First-principles data

1. isolated neutral Ge–Bi diatomic system, lowest state found, referenced to the free atoms: scalar-relativistic LDA (remark: not checked against measurements; lacks spin-orbit coupling, which matters here) interaction potential at an internuclear distance of 1.1 Å 138.0 eV, interaction potential at an internuclear distance of 1.2 Å 87.16 eV, interaction potential at an internuclear distance of 1.3 Å 55.32 eV, interaction potential at an internuclear distance of 1.4 Å 34.89 eV, interaction potential at an internuclear distance of 1.5 Å 21.52 eV, interaction potential at an internuclear distance of 1.6 Å 12.64 eV
2. layer of adsorbed COD on the Rh(111) slab, 1.57 nm² cell, cod: 1,5-cyclooctadiene: optB88-vdW//rev-vdW-DF2 (remark: not checked against measurements; a forced packing, past saturation) mean adsorption energy per adsorbate at 3.8 per nm² (negative values mean binding) -1.25 eV, mean adsorption energy per adsorbate at 4.5 per nm² (negative values mean binding) -0.22 eV
3. 4-layer stack of InSe in AbbA CaaC AccA CaaC stacking, site letters run upward through the stack, cations lowercase and anions uppercase: rev-vdW-DF2 (remark: not checked against measurements) fixed lattice constant (a = a_monolayer) 4.035 angstrom, layer-layer binding energy per vdW interface 15.62 meV Å⁻², electrostatic potential step Δφ across the slab (vacuum above minus below) 4.6 mV, out-of-plane 2D polarisation (positive upwards) 0.041 pC/m
4. amorphous InGaZnO4, O atom (bonded to 3 In and 1 Zn; 2.67 Å from the defect) at an O vacancy (charge 0; the missing O was bonded to 2 In, 1 Ga and 1 Zn; nearest metals In at 2.1 Å, Zn at 2.2 Å, In at 2.3 Å, Ga at 2.4 Å and Zn at 3.3 Å): DFT-r2SCAN (remark: such values missed their lab check; a learned potential made the glass) C_Q (e²qQ/h) of ¹⁷O -1.53 MHz, electric field gradient asymmetry parameter 0.47
5. the aqueous cleavage of the In-O bond of In(OH)F(H2O)-OIn(OH)2(H2O) (a cluster model of In2O3) by HF with H3O⁺, 3 further explicit waters, etchant at 1 mol/L, its parts already together, a path on which the metal first binds the new group: ωB97M-V/SMD//B3LYP-D4 (remark: this method missed its lab check; the metal has fewer neighbors than in many solids, so may react far more easily than its film; the metal may hold too few waters; ωB97M-V's barriers on metals are below measured ones; forms with a further bridge, which can be much lower, were left out) in vacuo electronic energy contribution to the free energy of activation at 25 °C 30.7 kJ mol⁻¹, continuum solvation contribution to the Gibbs energy of activation at 25 °C 18.4 kJ mol⁻¹, contribution of the zero-point energy change to the free energy of activation at 25 °C -3.1 kJ mol⁻¹, thermal enthalpy part of the Gibbs energy barrier at 25 °C -3.0 kJ mol⁻¹, −TΔ‡S (25 °C) 5.4 kJ mol⁻¹
6. In-Ga-O in the amorphous phase (In:Ga at. ratio 1:2), O atom (neighbours Ga at 1.80 Å (which has 4 O), Ga at 1.88 Å (4 O), In at 2.13 Å (5 O); 1.42 Å from the defect) at an O vacancy (charge +2; the missing O was bonded to 1 In and 2 Ga; nearest metals Ga at 1.7 Å, Ga at 1.9 Å, In at 2.2 Å, In at 3.2 Å and Ga at 3.5 Å): DFT-r2SCAN (remark: not checked against measurements; a learned potential made the glass; without the cell's charged background, about 0.2 eV higher per unit of positive charge; with the core hole its sign may differ) O 1s binding energy shift without final-state effects, relative to the O average in the defect-free film 0.41 eV, initial-state chemical shift of the O 1s XPS binding energy from the same atom's defect-free value 0.62 eV
7. pristine (110) facet of W, ordered monolayer of the thiol C6H5F9S (R-SH → RS* + ½ H2, R = 1H,1H,2H,2H-perfluorohexyl): optB88-vdW on rev-vdW-DF2 geometries (remark: not checked against measurements; a small difference, which magnifies errors) ΔE per added molecule (2.36 → 2.83 molecules/nm², ΔE < 0 favorable) -2.9 eV, ΔE per added molecule (2.83 → 3.54 molecules/nm², ΔE < 0 favorable) -2.7 eV
8. CH3O* on Co/Si-terminated CoSi(100), 1.17 nm² surface supercell: optB88-vdW//rev-vdW-DF2 (remark: not checked against measurements; the surface itself rearranges; at best metastable in rev-vdW-DF2) adsorbate formation energy, averaged over all adsorbates at 8.5/nm², with respect to CH4(g), H2O(g) and H2(g) 0.29 eV, adsorbate formation energy, averaged over all adsorbates at 10.2/nm², with respect to CH4(g), H2O(g) and H2(g) 0.54 eV, adsorbate formation energy, averaged over all adsorbates at 11.1/nm², with respect to CH4(g), H2O(g) and H2(g) 0.70 eV
9. (2×2)-O/Ru(0001) (0.25 ML, hcp hollow), F atom (bonded to B, and to Ru of the surface) of intact adsorbed BF3, adsorbed at a surface density of 0.99 × 10¹⁴ per cm²: RPBE ΔSCF on r2SCAN+rVV10 geometries (remark: its lab check passed, but had no case like this) F 1s core-level binding energy relative to EF (calibrated against one experimental peak) 684.83 eV
10. AbbA-BccB-CaaC-stacked 3-layer GaSe, site letters run upward through the stack, cations lowercase and anions uppercase: HSE06-D3(BJ) on r2SCAN+rVV10 geometries (remark: not checked against measurements) electrostatic potential step Δφ across the slab (vacuum above minus below) -30.6 mV, out-of-plane 2D polarisation (positive upwards) -0.271 pC/m
11. anatase TiO2 with 3 Sn for Ti in 8 formula units, one quasi-random cell, stress-free, space group P2, the ideal anatase cell's axes a ≤ b: DFT (LDA) (remark: not checked against measurements; includes local shifts around the defects) mean polar off-centring of titanium along the a axis 0.002 angstrom, average polar shift of Ti in the b direction 0.002 angstrom, c component of the average Ti polar displacement 0.000 angstrom, ionic polarization calculated from formal charges 0.1 μC cm⁻²
12. exchange reaction TaCl5(g) + SiH(CH3)3(g) → TaHCl4(g) + SiCl(CH3)3(g): PW6B95-D3(BJ)//ωB97X-D3(BJ) (remark: not checked against measurements) molar reaction enthalpy ΔrH at T = 298 K 10.1 kJ mol⁻¹
13. SiHBr2_ads → SiHBr_ads + Br_ads on silicon-terminated TaSi2(10-12): harmonic transition-state theory on RPBE//rev-vdW-DF2 (remark: the surface itself rearranges; no saddle was found on the path) log10 of the reverse rate constant in s⁻¹ at 300 °C, per site at unit coverages 6.6
14. β-Si3N4(0001) surface with 6.0 NH2 groups and 6.0 NH groups per nm², etch step (*N)2(*NH)SiF + H2O(g) → (*N)2SiF(OH)···*NH2 (H2O adding across the Si-N back bond (to *NH); biaxially strained by +2%), 1.56 nm² supercell: r2SCAN+rVV10 zero-point energy correction to the barrier relative to the adsorbed reactant -0.06 eV, transition-state ZPVE relative to that of the separated reactants 0.01 eV, ZPE(adsorbed reactant state) − ZPE(separated reactants) 0.07 eV, vibrational zero-point correction to the product energy with respect to the infinitely separated reactants 0.15 eV
15. interstitial B at the coincidence interface of tetragonal MoSi2(110) with N-terminated TiN(111), solute coverage 1 atom per 0.71 nm², 4:9 coincidence cell, 0.1° rotation, TiN strained 0.9% and 0.6%: DFT-r2SCAN (remark: not checked against measurements; an idealized interface, with no sites tried inside the TiN; the fracture surfaces are metastable) E_seg,FS (interstitial site in bulk MoSi2, solute on the MoSi2 fracture surface, negative if favourable) -2.32 eV
16. amorphous oxide with a metal composition of In:Ga:Zn = 2:1:1, O atom (bonded to 3 In and 1 Zn; to 2 In and 1 Zn without the defect; 2.45 Å from the defect) at an O vacancy (charge +2; the missing O was bonded to 3 In and 1 Zn; nearest metals In at 2.4 Å, Zn at 2.5 Å, In at 2.6 Å, In at 2.6 Å and In at 3.4 Å): HSE06 on r2SCAN geometries (remark: such values missed their lab check; a learned potential made the glass) C_Q (e²qQ/h) of ¹⁷O 2.07 MHz
17. MoTe2 (2H polytype, P63/mmc) containing 4.1×10²⁰ Nb atoms per cm³ on 3.12% of its Mo lattice sites, layered crystal in bulk form, neutral dopant superlattice, r2SCAN+rVV10 cell parameters of the undoped host, SOC excluded: LAK on r2SCAN+rVV10 geometries (remark: not checked against measurements) energy of the VBM above the Fermi level for the undoped host at the same hole concentration, assuming rigid bands 0.104 eV, density of states at the Fermi energy for a rigid-band model of the pristine host with equal hole density 7.1e+21 per eV per cm³
18. gaseous ReMe, name: methylrhenium: ωB97M-V//ωB97X-D3(BJ) (remark: not checked against measurements) adiabatic ionization energy (AIE) 7.29 eV, EA (vertical) 0.39 eV, AEA 0.52 eV, anion vertical detachment energy 0.69 eV
19. TiN(111)/orthorhombic Hf0.5Zr0.5O2/TiN(111) stack with 5.6 additional O atoms per nm², O atom (bonded to 2 Zr at 2.03 to 2.09 Å and 1 Hf at 2.05 Å; 3.8 Å into the orthorhombic Hf0.5Zr0.5O2 from the electrode's outer plane that the polarization points away from) in a stack: PBEsol ΔSCF on r2SCAN geometries (remark: atoms' shifts narrowly missed their lab check; one small model of the interface; the oxide has a head-to-head domain wall; the oxide's binding energies are probably too high) O 1s core-level binding energy referenced to EF and calibrated against one experimental peak 531.28 eV
20. amidinate-to-amidine conversion on Cu(111) (iPr-amd* + CH3CH2OH* → HiPr-amd* + CH3CH2O*), HiPr-amd: N,N'-diisopropylacetamidine, iPr-amd: N,N'-diisopropylacetamidinate: r2SCAN+rVV10//rev-vdW-DF2 (remark: the same calculation in rev-vdW-DF2 missed its lab check) energy barrier measured from the isolated adsorbed reactants 0.04 eV
21. dried amorphous SiO2, with strained, exposed Si and 1.4 free OH per nm², tricarbonyl(trimethylenemethane)ruthenium adsorbed on a full inhibitor layer of aniline (bound by aniline → C6H6N* + H*; 1.4 per nm²), 1.45 nm² cell: HSE06-D3(BJ)//r2SCAN+rVV10 (remark: not checked against measurements; one patch of a glass that a learned potential made; the slab has a lower form) molecular adsorption energy (negative if bound) -0.74 eV
22. H–O bond cleavage in adsorbed OH on Pt(111), leaving H* and O*: RPBE//rev-vdW-DF2 forward barrier Ea,fwd, referenced to the adsorbed reactant 1.05 eV
23. gas-phase ion-pair formation e⁻ + AlMePh → AlPh⁺ + CH3⁻ + e⁻: B2GP-PLYP-D3(BJ)//ωB97X-D3(BJ) (remark: not checked against measurements) Eth (thermochemical, 0 K) 9.38 eV
24. rutile SnO2, N atom occupying an O lattice site neighboring a N atom occupying an O lattice site, lowest-energy configuration for each charge state: DFT-HSE06 (remark: the supercell may bias an open shell's anisotropy; not checked against measurements) thermodynamic transition level ε(0/-1) relative to the valence band maximum at a hydrostatic volumetric strain of -1.5% 2.412 eV, thermodynamic transition level ε(0/-1) relative to the valence band maximum at a hydrostatic volumetric strain of +1.5% 2.405 eV, thermodynamic transition level ε(0/-1) relative to the valence band maximum under -2% biaxial strain in the (001) plane 2.391 eV, thermodynamic transition level ε(0/-1) relative to the valence band maximum under +2% biaxial strain in the (001) plane 2.411 eV, CTL (0/-1) from the valence band edge at -1% strain, [100] uniaxial loading, most favourable orientation 2.401 eV, CTL (0/-1) from the valence band edge at +1% strain, [100] uniaxial loading, most favourable orientation 2.404 eV
25. ordered Hf0.5Zr0.5O2 [Pc], N atom occupying an O lattice site neighboring an O vacancy, chemically ordered alloy, most stable configuration at every charge state: DFT-HSE06 (remark: not checked against measurements) defect relaxation volume in charge state -1 at EF = E_VBM 0.5 Å^3, relaxation volume at charge -1, Fermi level at the bottom of the conduction band -1.2 Å^3, biaxial strain coefficient of the formation energy ((001) plane, tensile strain positive) in charge state -1, Fermi energy at the valence-band maximum -31 meV/%, dE_f/dε (uniaxial stress ∥ [100], tensile ε > 0, q = -1, EF = E_VBM) 22 meV/%
26. free-standing WSi2N4 monolayer with an O adatom: r2SCAN+rVV10 with spin–orbit coupling (remark: such values missed their lab check) (+1/0) charge transition level above the VBM -0.58 eV, (+1/0) charge transition level below the CBM 2.80 eV, position of the +1/0 defect transition level relative to E_vac -5.79 eV, (0/-1) charge transition level above the VBM 0.50 eV, (0/-1) charge transition level below the CBM 1.73 eV, position of the 0/-1 defect transition level relative to E_vac -4.71 eV
27. HfO2 [Pca21], Ce on Hf's site: DFT-HSE06 (remark: less sure for a partly filled d or f shell; a charge may not be stable; the carriers may be the host's own; the host's gap may be too narrow; not checked against measurements) (-1/-2) charge transition level above the VBM 5.93 eV, (-1/-2) charge transition level below the CBM 0.15 eV
28. gas-phase reaction RuCp2 + H2 → RuCpH + CpH: ωB97M-V//PBE0-D3(BJ) (remark: not checked against measurements; the saddle lies below the separated products; oxidative addition wasn't searched) ΔH^‡ at 298 K for one step, referenced to isolated reactants 207.0 kJ mol⁻¹, one-step Gibbs free energy barrier at 298 K and 1 bar relative to the separated reactants 233 kJ mol⁻¹, one-step Gibbs free energy barrier at 500 K and 1 bar relative to the separated reactants 252 kJ mol⁻¹, one-step Gibbs free energy barrier at 700 K and 1 bar relative to the separated reactants 271 kJ mol⁻¹
29. TiC [Fm-3m], dissolved Ru, rich limits set by the pure elements or spontaneous vacancies, ignoring other compounds: DFT-r2SCAN (remark: not checked against measurements) Q_int (equilibrium, Ti-rich, from the most stable site) 6.94 eV, Q_int (equilibrium, C-rich, from the most stable site) 7.74 eV
30. gaseous GeH2(NCMe)⁺, doublet, cation of: (acetonitrile)dihydridogermanium: ωB97X-D3(BJ) germanium–hydrogen distance (centre to ligand) 1.529 angstrom, distance between the germanium and nitrogen atoms 1.957 angstrom, θ(H–Ge–H) 119 deg, H–Ge–N valence angle 100 deg
31. amorphous SiC:H dielectric whose H atomic fraction is 42% (represented by Si40C44H60), reaction Si-C + H2 → Si-H + H-C of one molecule with one Si-C bond, at one 1.88 Å bond picked as typical, with the attacked Si bonded to 1 H and 3 C, and the leaving C to 2 H and 2 Si at angles of 108°, 111° and 112° to the bond, in the product: r2SCAN+rVV10 (remark: the glass is a bond-switching model) q_Bader(attacked Si) 2.68 e, partial charge (Bader) on the leaving C -0.65 e, Bader charge on the attacking H atom of the molecule -0.66 e, AIM charge on the hydrogen atom being transferred -0.04 e
32. CdAuLa [P-62m], structure optimized with r2SCAN: r2SCAN with spin–orbit coupling + Boltzmann transport with a constant relaxation time (remark: the same calculation in r2SCAN missed its lab check on Hall coefficients for a constant mean free path; a component's sign depends on the scattering that is assumed) initial slope dρ_H/dB of the ordinary Hall resistivity for B ∥ a at 295 K (negative if electron-like) 1.86 ×10⁻¹⁰ m³/C, ordinary weak-field Hall coefficient at 295 K with the field along the c axis (negative for electron-like carriers) 8.56 ×10⁻¹⁰ m³/C, ordinary RH at 295 K (low-field limit, directional average, negative if electron-like) 4.09 ×10⁻¹⁰ m³/C